| compound | symmetry | case | method | remark | result |
|---|---|---|---|---|---|
| LaPdGa | P6̄m2, hexagonal | Hᵢ (q = 0), 36-atom supercell | r2SCAN+SOC | - | electronic density of states near the Fermi level (within about 0.4 eV) 0.691 states/eV per atom |
| magnesium tetraboride (MgB₄) | Pnma, orthorhombic | Cu_{Mg}, sublattice concentration 1/8 | r2SCAN | - | unit-cell parameter a 5.522 Å; lattice constant b 4.389 Å; lattice parameter c 7.299 Å; average distance from the dopant site to its 5 nearest neighbors 2.351 Å; ΔV/V (per-atom volumes) -0.419 % |
| LaPtAlSi2 | I4mm | (100) surface, 13.0 Å film | PBEsol | - | surface energy γ 1.2 J m-2 |
| Ni₄Cu₃Al | Pmm2, orthorhombic | V_{Cu} (q = 0) (site 3 of 3), vs. pure elements, 32 atoms/cell | PBEsol | - | E_form 1.5 eV |
| Y₂Pd₅PtSi | Cm, monoclinic | - | AM05 | - | electronic density of states near the Fermi level (within about 0.4 eV) 0.343 states/eV per atom |
| LaNiO3 | R-3c | Ge substituting for Ni, 1 in 8 | r2SCAN+rVV10 | - | electronic density of states near the Fermi level (within about 0.4 eV) 0.241 states/eV per atom |
| CaBi₂S₄ | - | V_{S} (q = 0) (6-fold site) in a sheet, 28-atom supercell | SG4 | doubtful | ionization potential 5.1 eV |
| chromyl fluoride (CrO₂F₂) | P2₁/c, monoclinic | vanadium on the chromium site, sublattice concentration 1/8 | optB88-vdW | doubtful: it includes the strain energy of another functional's geometry | ΔE_sub -0.5 eV |
| LaPtPdIn | P6̄m2, hexagonal | - | HSE06 | - | electronic density of states near the Fermi level (within about 0.4 eV) 0.393 states/eV per atom |
| USbTe | P4/nmm, tetragonal | V_{U} (q = 0), 24-atom supercell | PBEsol+SOC | - | electronic density of states near the Fermi level (within about 0.4 eV) 1.638 states/eV per atom; maximum local spin moment 1.755 μ_B; maximum magnitude of the site-projected orbital moment 2.955 μ_B |
| Zr₃SSe₅ | P31m, trigonal | 2D slab, layer count 2 | r2SCAN+rVV10 | - | ionization potential 6.1 eV |
| Ti₃Ni | Pm3̄n, cubic | Mo_{Ti}, sublattice concentration 1/24 | r2SCAN | - | ΔE_sub -0.3 eV |